Simulation summary

We ran r2SCAN with half a core hole on an O atom (neighbours Ga at 1.90 Å (which has 5 O), Ga at 1.91 Å (5 O), In at 2.15 Å (5 O)) in amorphous In-Ga mixed oxide with a molar In-to-Ga ratio of 1:2 (defect-free, melt-quenched sample 5, broadened by 1 eV, energy scale aligned to the experimental peak of ZnO) (remark: not checked against measurements; a learned potential made the glass) and found that its σ_peak (O K-edge absorption, 1st of 3 peaks) is 1.06 Mb, its O K-edge XAS peak cross-section (peak 2 of 3) is 0.73 Mb and its photoabsorption cross-section σ at the 3rd of 3 O K-edge peaks is 1.03 Mb.
When an O atom (neighbours Ga at 1.85 Å (which has 4 O), Zn at 1.95 Å (4 O), In at 2.01 Å (5 O)) in low-density amorphous InGaZnO4 (5.24 g/cm³) (defect-free, melt-quenched sample 6, broadened by 1 eV, energy scale aligned to the experimental peak of ZnO) is calculated with LAK with a full core hole on r2SCAN geometries (remark: not checked against measurements; a learned potential made the glass), the σ_peak (O K-edge absorption, 1st of 3 peaks) is 1.05 Mb, the O K-edge XAS peak cross-section (peak 2 of 3) is 1.01 Mb and the photoabsorption cross-section σ at the 3rd of 3 O K-edge peaks is 0.42 Mb.
We ran r2SCAN with half a core hole on an O atom (neighbours Zn at 1.96 Å (which has 4 O), Ga at 2.03 Å (5 O), In at 2.11 Å (6 O), In at 2.33 Å (6 O)) in amorphous In-Ga-Zn oxide (In:Ga:Zn = 2:3:1) (defect-free, quenched sample 6, 1 eV broadening, energy scale calibrated to ZnO's measured peak) (remark: not checked against measurements; a learned potential made the glass) and found that its σ_peak (O K-edge absorption, 1st of 4 peaks) is 1.06 Mb, its O K-edge XAS peak cross-section (peak 2 of 4) is 0.84 Mb, its photoabsorption cross-section σ at the 3rd of 4 O K-edge peaks is 0.84 Mb and its σ_abs at the 4th of 4 O K-edge maxima is 0.40 Mb.
We ran r2SCAN with a full core hole on an O atom (neighbours Ga at 1.81 Å (which has 4 O), Zn at 1.93 Å (4 O), Zn at 2.02 Å (5 O), Zn at 2.10 Å (5 O)) in amorphous Ga-Zn mixed oxide with a molar Ga-to-Zn ratio of 1:2 (defect-free, melt-quenched sample 3, broadened by 1 eV, energy scale aligned to the experimental peak of ZnO) (remark: not checked against measurements; a learned potential made the glass) and found that its σ_peak (O K-edge absorption, 1st of 4 peaks) is 0.93 Mb, its O K-edge XAS peak cross-section (peak 2 of 4) is 0.91 Mb, its photoabsorption cross-section σ at the 3rd of 4 O K-edge peaks is 0.68 Mb and its σ_abs at the 4th of 4 O K-edge maxima is 0.75 Mb.
When an O atom (neighbours Zn at 1.86 Å (which has 4 O), Zn at 2.01 Å (5 O), In at 2.12 Å (5 O), In at 2.27 Å (5 O); 2.72 Å from the defect) at an O vacancy (charge 0; the missing O was bonded to 2 In and 2 Zn; nearest metals In at 1.6 Å, Zn at 1.9 Å, In at 2.2 Å, Zn at 2.7 Å and In at 3.8 Å) in amorphous In-Zn mixed oxide with a molar In-to-Zn ratio of 5:1 (1 eV broadening, energies calibrated against the measured ZnO peak) is calculated with r2SCAN with half a core hole (remark: not checked against measurements; a learned potential made the glass; it may ionize in a larger cell), the σ_peak (O K-edge absorption, 1st of 3 peaks) is 1.01 Mb, the O K-edge XAS peak cross-section (peak 2 of 3) is 0.79 Mb and the photoabsorption cross-section σ at the 3rd of 3 O K-edge peaks is 0.77 Mb.
When an O atom (neighbours Ga at 1.94 Å (which has 5 O), Ga at 2.09 Å (6 O), In at 2.22 Å (5 O), In at 2.24 Å (6 O)) in amorphous In-Ga mixed oxide with a molar In-to-Ga ratio of 1:1 (defect-free, melt-quenched sample 5, broadened by 1 eV, energy scale aligned to the experimental peak of ZnO) is calculated with r2SCAN with half a core hole (remark: not checked against measurements; a learned potential made the glass), the O K-edge XAS cross section at the maximum of the sole peak is 1.29 Mb.
We ran r2SCAN with a full core hole on an O atom (neighbours Ga at 1.84 Å (which has 4 O), Ga at 1.87 Å (4 O), Ga at 1.93 Å (5 O)) in amorphous Ga-Zn mixed oxide with a molar Ga-to-Zn ratio of 5:1 (defect-free, melt-quenched sample 2, broadened by 1 eV, energy scale aligned to the experimental peak of ZnO) (remark: not checked against measurements; a learned potential made the glass) and found that its σ_peak (O K-edge absorption, 1st of 3 peaks) is 1.07 Mb, its O K-edge XAS peak cross-section (peak 2 of 3) is 0.85 Mb and its photoabsorption cross-section σ at the 3rd of 3 O K-edge peaks is 0.44 Mb.
We ran LAK with a full core hole on r2SCAN geometries on an O atom (of a hydroxyl; neighbours In at 2.09 Å (which has 7 O), In at 2.19 Å (6 O), In at 2.36 Å (6 O); H at 1.006 Å; 1.01 Å from the defect) at interstitial H (charge +1; as a hydroxyl; nearest metals In at 2.3 Å, In at 2.5 Å, In at 2.8 Å, In at 2.8 Å and In at 2.8 Å) in amorphous In-Ga mixed oxide with a molar In-to-Ga ratio of 2:1 (1 eV broadening, energies calibrated against the measured ZnO peak) (remark: not checked against measurements; a learned potential made the glass) and found that its σ_peak (O K-edge absorption, 1st of 3 peaks) is 0.64 Mb, its O K-edge XAS peak cross-section (peak 2 of 3) is 1.29 Mb and its photoabsorption cross-section σ at the 3rd of 3 O K-edge peaks is 1.23 Mb.
When an O atom (neighbours Zn at 1.92 Å (which has 4 O), Zn at 2.01 Å (4 O), Zn at 2.03 Å (4 O), Zn at 2.18 Å (5 O)) in amorphous In-Zn mixed oxide with a molar In-to-Zn ratio of 1:5 (defect-free, melt-quenched sample 5, broadened by 1 eV, energy scale aligned to the experimental peak of ZnO) is calculated with r2SCAN with half a core hole (remark: not checked against measurements; a learned potential made the glass), the σ_peak (O K-edge absorption, 1st of 4 peaks) is 1.07 Mb, the O K-edge XAS peak cross-section (peak 2 of 4) is 1.07 Mb, the photoabsorption cross-section σ at the 3rd of 4 O K-edge peaks is 0.64 Mb and the σ_abs at the 4th of 4 O K-edge maxima is 0.57 Mb.
We ran LAK with a full core hole on r2SCAN geometries on an O atom (neighbours Ga at 1.84 Å (which has 4 O), Zn at 1.91 Å (4 O), In at 2.15 Å (5 O)) in amorphous In-Ga-Zn-O (In:Ga:Zn = 1:2:1) (defect-free, melt-quenched sample 6, broadened by 1 eV, energy scale aligned to the experimental peak of ZnO) (remark: not checked against measurements; a learned potential made the glass) and found that its σ_peak (O K-edge absorption, 1st of 4 peaks) is 0.97 Mb, its O K-edge XAS peak cross-section (peak 2 of 4) is 0.92 Mb, its photoabsorption cross-section σ at the 3rd of 4 O K-edge peaks is 0.43 Mb and its σ_abs at the 4th of 4 O K-edge maxima is 0.37 Mb.
When an O atom (neighbours Ga at 1.86 Å (which has 4 O), Ga at 1.87 Å (4 O), Zn at 1.99 Å (4 O)) in amorphous Ga-Zn mixed oxide with a molar Ga-to-Zn ratio of 1:1 (no defects, quench no. 8, restructured to lower energy, spectral broadening 1 eV, energy calibration based on the experimental peak position of ZnO) is calculated with r2SCAN with half a core hole (remark: not checked against measurements; a learned potential made the glass), the σ_peak (O K-edge absorption, 1st of 3 peaks) is 0.98 Mb, the O K-edge XAS peak cross-section (peak 2 of 3) is 1.32 Mb and the photoabsorption cross-section σ at the 3rd of 3 O K-edge peaks is 0.55 Mb.
When an O atom (neighbours Zn at 1.98 Å (which has 4 O), In at 2.10 Å (5 O), Zn at 2.12 Å (5 O), In at 2.23 Å (5 O)) in amorphous In-Zn mixed oxide with a molar In-to-Zn ratio of 1:2 (defect-free, melt-quenched sample 4, broadened by 1 eV, energy scale aligned to the experimental peak of ZnO) is calculated with r2SCAN with a full core hole (remark: not checked against measurements; a learned potential made the glass), the σ_peak (O K-edge absorption, 1st of 4 peaks) is 1.01 Mb, the O K-edge XAS peak cross-section (peak 2 of 4) is 0.86 Mb, the photoabsorption cross-section σ at the 3rd of 4 O K-edge peaks is 0.45 Mb and the σ_abs at the 4th of 4 O K-edge maxima is 0.44 Mb.
When an O atom (of a hydroxyl; neighbours Ga at 1.97 Å (which has 4 O), Ga at 1.97 Å (5 O); H at 0.983 Å; 0.98 Å from the defect) at interstitial H (charge +1; as a hydroxyl; nearest metals Ga at 2.4 Å, Ga at 2.4 Å, Ga at 2.7 Å, In at 3.1 Å and Ga at 3.1 Å) in amorphous In-Ga-Zn-O (In:Ga:Zn = 1:4:1) (1 eV broadening, energies calibrated against the measured ZnO peak) is calculated with r2SCAN with a full core hole (remark: not checked against measurements; a learned potential made the glass), the σ_peak (O K-edge absorption, 1st of 2 peaks) is 1.84 Mb and the O K-edge XAS peak cross-section (peak 2 of 2) is 0.49 Mb.
We ran r2SCAN with half a core hole on an O atom (neighbours In at 2.16 Å (which has 5 O), In at 2.18 Å (5 O), Zn at 2.22 Å (5 O), In at 2.29 Å (6 O); 2.15 Å from the defect) at an O vacancy (charge +2; the missing O was bonded to 2 In and 1 Zn; nearest metals Zn at 1.7 Å, In at 2.5 Å, In at 2.6 Å, In at 3.4 Å and In at 3.5 Å) in amorphous In-Ga-Zn oxide (In:Ga:Zn = 10:1:1) (1 eV broadening, energy scale calibrated to ZnO's measured peak) (remark: not checked against measurements; a learned potential made the glass) and found that its σ_peak (O K-edge absorption, 1st of 2 peaks) is 1.29 Mb and its O K-edge XAS peak cross-section (peak 2 of 2) is 0.75 Mb.
When an O atom (neighbours Ga at 1.90 Å (which has 5 O), Zn at 1.99 Å (5 O), In at 2.10 Å (6 O); 2.47 Å from the defect) at an O vacancy (charge 0; the missing O was bonded to 1 In and 2 Ga; nearest metals Ga at 1.5 Å, Ga at 1.7 Å, In at 2.7 Å, Ga at 3.3 Å and Zn at 3.6 Å) in amorphous In-Ga-Zn oxide (In:Ga:Zn = 3:2:1) (1 eV broadening, energy scale calibrated to ZnO's measured peak) is calculated with r2SCAN with a full core hole (remark: not checked against measurements; a learned potential made the glass), the σ_peak (O K-edge absorption, 1st of 2 peaks) is 1.20 Mb and the O K-edge XAS peak cross-section (peak 2 of 2) is 0.72 Mb.
When an O atom (neighbours Ga at 1.82 Å (which has 4 O), In at 2.10 Å (4 O), In at 2.14 Å (5 O); 2.39 Å from the defect) at an O vacancy (charge 0; the missing O was bonded to 2 In and 1 Ga; nearest metals Ga at 1.6 Å, In at 1.8 Å, In at 2.5 Å, In at 3.3 Å and In at 3.5 Å) in amorphous In-Ga-Zn oxide (In:Ga:Zn = 4:1:1) (1 eV broadening, energy scale calibrated to ZnO's measured peak) is calculated with LAK with a full core hole on r2SCAN geometries (remark: not checked against measurements; a learned potential made the glass), the σ_peak (O K-edge absorption, 1st of 3 peaks) is 1.14 Mb, the O K-edge XAS peak cross-section (peak 2 of 3) is 0.66 Mb and the photoabsorption cross-section σ at the 3rd of 3 O K-edge peaks is 0.45 Mb.